Calculations on zinc-blende AlP in F-43m with PBEsol, Reuss's bound at 300 K yield a Reuss lower bound on the bulk modulus at T = 300 K from GGA-PBEsol of 85 GPa. In the lab, AlP (F-43m) shows a bulk modulus of 95 GPa.
Calculations on Hf1 S6 Ti1 in P21/m (temperature: 300) with Boltzmann equation in PET-MAD, on a structure that the potential relaxed and DFT didn't yield a proportion of lattice thermal conductivity due to interband phonon tunnelling at 300 K (Boltzmann transport, machine-learned interatomic potential) of 2 %, a relative contribution of four-phonon processes to the scattering of heat-carrying modes at 300 K, from the Boltzmann transport equation with a machine-learned potential of 7 % and a thermal-conductivity-weighted median phonon mean free path at 300 K from the BTE with a machine-learning interatomic potential of 49.7 nm.